First-principles data

- aqueous cleavage of the Zn-O bond of Zn(OH)(H2O)2-OZn(OH)(H2O)2 (a cluster model of an oxide of In, Ga, Zn or Sn, such as IGZO or ITO) by H2O2 (keeping its O-O bond), with 3 extra explicit water molecules and 1 M etchant, route where the new group first attaches to the metal: ωB97M-V/C-PCM//B3LYP-D4 (remark: this method missed its lab check; the change with temperature is unreliable; the metal has fewer neighbors than in many solids, so may react far more easily than its film; the metal may hold too few waters; ωB97M-V's barriers on metals are below measured ones; forms with a further bridge, which can be much lower, were left out) common logarithm of the transition-state theory (TST) rate per bond per second in 1 molar etchant at 80 °C 8.8
- lone C ad-atom directly on TaC(100), with no layer in between: transition-state theory on RPBE with r2SCAN+rVV10's prefactor (remark: the same calculation in r2SCAN+rVV10 missed its lab check on barriers) jump rate per path along the easiest diffusion direction at 25 °C 0.0023 s⁻¹, jump rate per path along the easiest diffusion direction at 100 °C 3.0 s⁻¹, jump rate per path along the easiest diffusion direction at 250 °C 11000 s⁻¹, jump rate per path along the easiest diffusion direction at 400 °C 1e+06 s⁻¹
- gaseous Ir(PMe3)⁺, triplet, cation of: (trimethylphosphine)iridium: r2SCAN-D4//ωB97X-D3(BJ) (remark: the singlet is spin-contaminated, so the true gap is probably about twice this) ΔE_elec(singlet − triplet) 0.23 eV
- wurtzite GaN doped with 41.7% Sc on the cation sites, (0001) film, -3% biaxial strain, one Ga28Sc20N48 SQS, lowest-barrier unconstrained switching path found, 48 f.u.: HSE06 on r2SCAN+rVV10 geometries calculated energy gap (at the transition state) 3.64 eV
- single Hf vacancy on Si-terminated HfSi(110) (FeB type), most stable rearrangement of the surface atoms found with 1×1 periodicity: RPBE (remark: not checked against measurements; uses lower magnetic states in which it wasn't relaxed) effective formation energy at 300 °C relative to the stoichiometric bulk crystal 0.40 eV
- Al in Fm-3m, No. 225, isolated [111] wire in vacuum, 0.59 nm in diameter,, 12-atom repeat unit: r2SCAN meta-GGA (remark: this method missed its lab check on elements' work functions; partly reconstructed from the ideal cut; counted from a Fermi level inside its gap) work function Φ 4.17 eV
- aqueous oxidation of the Si-As bond of SiH2(OH)-AsH2 (a cluster model of arsenic-doped silicon) by H2O2, 3 extra explicit H2O, [etchant] = 1 M, multistep oxidation, not the lowest path found: PBE0-D3(BJ)/SMD//B3LYP-D4 (remark: this method missed its lab check) ΔG‡(25 °C, largest rise from reactants or any earlier minimum) 98.9 kJ mol⁻¹
- clean copper (111) surface, RuO4 adsorbed on a full inhibitor layer of 1-hexyne (bound by BuCCH → C6H9* + ½ H2; 6.1 per nm²), 1.48 nm² supercell: transition-state theory on optB88-vdW//r2SCAN+rVV10 (remark: not checked against measurements; each molecule is taken to wait as the bound ion; it binds more strongly between the inhibitors; the adsorbed precursor is ionized, so this holds only at about one per cell; with estimated vibrations) activation energy of non-dissociative desorption at 250 °C (Arrhenius) 0.94 eV, log10 of the rate coefficient for molecular desorption in s⁻¹ at 150 °C 4.1, log10 of the rate coefficient for molecular desorption in s⁻¹ at 250 °C 6.3, log10 of the rate coefficient for molecular desorption in s⁻¹ at 350 °C 7.8
- amorphous In-Ga mixed oxide with a molar In-to-Ga ratio of 3:1, In atom (neighbours O at 2.04, 2.04, 2.06 and 2.20 Å; nearest metal Ga at 3.20 Å; 2.06 Å from the defect) at an O vacancy (charge +1; the missing O was bonded to 3 In and 1 Ga; nearest metals Ga at 1.9 Å, In at 2.1 Å, In at 2.4 Å, In at 2.5 Å and In at 3.7 Å): LAK on r2SCAN geometries (remark: not checked against measurements; a learned potential made the glass; the isotropic part lacks core polarization; this form is never the stable one in HSE06) ¹¹⁵In isotropic hyperfine coupling constant 354 MHz, ¹¹⁵In hyperfine interaction along the principal axis of weakest coupling 321 MHz, second-strongest principal hyperfine coupling to the indium-115 nucleus 323 MHz, largest-magnitude principal value of the ¹¹⁵In hyperfine tensor 417 MHz
- amorphous In-Ga-Zn oxide (In:Ga:Zn = 5:1:6), O atom (bonded to 2 In and 2 Zn; 3.08 Å from the defect) at interstitial H (charge +1; as a hydroxyl; nearest metals Zn at 2.2 Å, Zn at 2.5 Å, In at 2.6 Å, In at 2.7 Å and Ga at 2.9 Å): r2SCAN meta-GGA (remark: such values missed their lab check; a learned potential made the glass) ¹⁷O quadrupolar coupling constant C_Q 3.49 MHz, asymmetry parameter η of the electric field gradient tensor 0.07
- diamond cubic Si, (Se_Si + O_i) complex, charge 0, Cs symmetry, local vibrational mode: the highest of 2, an asymmetric Si-O-Si stretch: r2SCAN meta-GGA harmonic frequency 1108 cm-1, harmonic frequency calculated in the 64-atom host supercell with one k-point 1117 cm-1, harmonic vibrational frequency with ¹⁸O substituted for ¹⁶O at the defect O atom 1058 cm-1
- reaction Al(N(CH3)2)2* → Al(N(CH3)2)* + N(CH3)2* on Al-terminated θ-CuAl2(001) precovered with 13.7 O per nm², surface cell area 1.46 nm²: harmonic transition-state theory on RPBE//rev-vdW-DF2 (remark: the surface itself rearranges; the layer rearranges into a lower form than its reference; the layer has a lower arrangement that the search missed; the saddle has no imaginary mode on a rigid slab; may include a further rebuilding of the surface; may be too fast, as any rise to the separated fragments isn't counted) log₁₀(k_−1/s⁻¹), reverse step, per site with θ = 1 for each reacting adsorbate, T = 300 °C 6.7
- La-doped HfO2/SiO2 gate stack on Si(001), O atom (bonded to 1 Si at 1.61 Å and 1 Hf at 1.96 Å with an angle of 133°; 1.3 Å into the amorphous SiO2 from the SiO2/HfO2 interface nearest the channel's lower face) in a stack: HSE06 ΔSCF (remark: atoms' shifts narrowly missed their lab check; one small model of the interface) shift in oxygen 1s binding energy from the average for atoms inside the amorphous SiO2 layer atop the channel -1.10 eV
- beta-Ga2O3 in C2/m, interstitial N, net spin 0 μB at charge +3 and 1 μB at charge +2, in a metastable form at charge +3: DD-r2SCAN (remark: the same atoms are lower as another defect; such values missed their lab check) emission FWHM at 0 K for electron capture in charge state +3 0.65 eV
- dissociative electron attachment to gas-phase Os(OH)4 forming OH⁻ and Os(OH)3: CCSD(T)//ωB97X-D3(BJ) (remark: not checked against measurements; a ground state's spin is unsure) reaction threshold energy from thermochemistry at 0 K 1.38 eV
- oxygen vacancy in a stack of a-Al2O3 between two TiN(001) electrodes, 3-fold Al-coordinated site in a-Al2O3, 6.8 Å from the electrode's outermost plane at interface 2, 8.6×10¹³ cm⁻²: LAK (remark: one site in one model; unstable Bader basins) number of electrons transferred from the defect to the electrode (Bader) 0.01
- isolated Nb⁰–Rh⁰ atom pair, lowest state found, repulsive part of V(R), classical collision of moving Rh with stationary Nb, lab-frame projectile energy: scalar-relativistic r2SCAN (remark: not checked against measurements) cross-section for nuclear stopping at an energy of 211 eV 466 eV Å², cross-section for nuclear stopping at an energy of 632 eV 942 eV Å², cross-section for nuclear stopping at an energy of 2108 eV 1850 eV Å², cross-section for nuclear stopping at an energy of 6323 eV 2970 eV Å²
- SiH2(OH)-SiH2CH3(aq), before reaction begins at the bond denoted by the dash: B3LYP-D4/C-PCM length of the Si–Si bond to the leaving group 2.350 Å
- monoclinic ZrO2, Vac_Zr center, total magnetic moment 0 μB for q = 0 and 1 μB for q = -1: HSE06 hybrid DFT (remark: a lower electronic state was found; one vibration describes it poorly; from an extrapolated curve; such values missed their lab check) Huang–Rhys factor S for relaxation in charge state -1 from the geometry of charge state 0 130
- reaction Ru(Me-amd)* + O* → Ru(CH3NC(CH3)NCH2)* + OH* on Ru(10-15), Me-amd: N,N'-dimethylacetamidinate: harmonic transition-state theory on r2SCAN+rVV10//rev-vdW-DF2 (remark: the same calculation in rev-vdW-DF2 missed its lab check on barriers) log10 of the forward reaction rate per site in s⁻¹ at unit coverages and 200 °C -3.2, log10 of the forward reaction rate per site in s⁻¹ at unit coverages and 300 °C -0.4, log10 of the forward reaction rate per site in s⁻¹ at unit coverages and 400 °C 1.6, log₁₀(k_−1/s⁻¹), reverse step, per site with θ = 1 for each reacting adsorbate, T = 300 °C 0.1
- fcc Rh(001)/C (6.9 atoms/nm²)/fcc Rh(001) interface, from bottom to top, no twist between close-packed directions: DFT (PBEsol) (remark: the same calculation in r2SCAN missed its lab check; an idealized interface) minimum work of separation 4.12 J/m^2
- SiBr4 adsorbed on bare anatase TiO2(101), coverage 0.86 per nm², reacted: split into SiBr3 (on O and Ti) and Br (on Ti), 1 Br-Si bond opened: rev-vdW-DF2//r2SCAN+rVV10 (remark: not checked against measurements; other products may be lower) reactive chemisorption energy, gas-phase reference (negative = exothermic) -1.31 eV
- fluorinated wurtzite ZnO(10-10), with 11.9 F per nm², top Zn atom (originally bonded to 4 F and 1 O) carrying 2 Cl (the surface has 2 F fewer), 1.34 nm² cell: r2SCAN+rVV10 (remark: a state may be metastable; the surface is metastable, as it has a lower form) Bader charge of the Zn atom 1.31 e, total Bader charge of the ligands -1.15 e, outward displacement Δz of the zinc atom 0.06 Å, shortest Zn–surface bond length 1.99 Å, number of surface bonds retained by the Zn atom 3
- Fe(CN)5(H2O)³⁻ ion in water solution, octahedral, singlet, ligand bound by 5 C; ligand, in any protonation state: cyanide: ωB97M-V/SMD//B3LYP-D4 with no outer waters (remark: a species may have a lower form) Fe charge in Knizia's intrinsic atomic orbital scheme 0.66 e, mean intrinsic atomic orbital (IAO) charge per CN ligand -0.76 e, q_IAO(H2O ligand) 0.12 e, IAO partial charge of the most positively charged hydrogen atom 0.422 e